Computed values

tetragonal Mo$_5$Si$_3$; DFT-r2SCAN; lattice constant a 9.650 Å; lattice constant c 4.895 Å; density 8.217 g/cm³; mean distance to the nearest neighbour 2.508 Å; shortest distance from Si to its first shell of neighbours 2.448 Å; longest distance from Si to its first shell of neighbours 2.802 Å; vs experiment: a = 9.59, c = 4.87 Å (D8m), density = 8.24 g/cm³ (tetragonal)
SrCa$_3$Ru$_2$Ga$_2$ (space group Cm), sheared by +3.38% between the [010] and [100] axes; HSE03; computed band gap 0.0 eV
Al$_2$Cu$_3$ (space group R-3m); HSEsol; volume 13 Å³/atom
Pt$_3$Ni$_5$ (space group I-4m2); DFT-PBEsol; elastic constant C13 195.6 GPa; elastic constant C33 330.6 GPa; elastic constant C44 130.5 GPa; largest spin moment on one atom 0.770 μB; Poisson's ratio (Hill average) 0.322; longitudinal speed of sound in a polycrystal 4.987 km/s
HoTeH (space group P-6m2); PET-OMat-S (machine-learned potential) (remark: not the ground state); formation energy -1.2 eV/atom
MnRu$_3$Al$_2$ (space group P4/mmm); PBEsol+DMFT (remark: not the ground state); largest lasting moment of a d shell in the paramagnet 2.584 μB; largest instantaneous moment of a d shell 2.996 μB
YPd$_2$Bi (space group P4/mmm), P4/mmm-ordered, unlike-pair fraction 67%; DFT-r2SCAN (remark: doubtful); density of states within about 0.4 eV of the Fermi level 0.478 states/eV per atom
Nb4VRh5 (space group P4/mmm), +0.75% biaxial strain in the (001) plane; DFT-PBEsol; density of states within about 0.2 eV of the Fermi level 0.907 states/eV per atom; mean in-plane stress, positive in tension 2.645 GPa
ZrGeW$_2$Si$_2$ (space group Amm2); DFT-PBEsol; volume 15 Å³/atom
In$_2$Ga$_2$AsSb$_3$ (space group R-3m), using the In$_2$Ga$_2$PSb$_3$ cell parameters; DFT-r2SCAN (remark: doubtful); density of states within about 0.2 eV of the Fermi level 0.502 states/eV per atom
UPdGe (space group P-62m); SevenNet-0 (machine-learned potential); elastic constant C44 28.46 GPa; Poisson's ratio (Hill average) 0.428; longitudinal speed of sound in a polycrystal 3.257 km/s; transverse speed of sound in a polycrystal 1.158 km/s; elastic Debye temperature 145.2 K
RhCu$_5$ (space group C2/m); DFT-r2SCAN; lattice constant a 7.992 Å; lattice constant b 3.664 Å; lattice constant c 5.122 Å; density 9.731 g/cm³; mean distance to the nearest neighbour 2.528 Å; β of the conventional cell 106.8 °
HfZr$_3$GeO$_{10}$ (space group R3m); DFT-r2SCAN; hole mass (harmonic mean over directions) 1.517 m_e
Si$_7$C$_6$Ge (space group R3m), pressurized to 3 GPa; GFN1-xTB (tight binding); density of states within about 0.4 eV of the Fermi level 0.227 states/eV per atom
Zr3Ru3Si2Ge (space group P-62m), P-62m order with 42% unlike pairs; PET-OMAD-S (machine-learned potential); energy relative to the P-62m order with 50% unlike pairs -47.35 meV/atom
BaPbGe$_2$O$_6$ (space group Fm-3m); DFT-HSE06; formation energy -1.8 eV/atom